1. ordered Ge₀.₅₆₂₅Si₀.₄₃₇₅ (Pmm2, no. 25), neutral Si-site vacancy (site 4 of 7), Ge-rich environment, 32 atoms per supercell: HSE (remark: doubtful: it includes the strain energy of another functional's geometry) ΔEf 3.27 eV
2. MgBe2N2 (P-3m1), (10-11) surface, 9.1 Å film: HISS calculated band gap 4.16 eV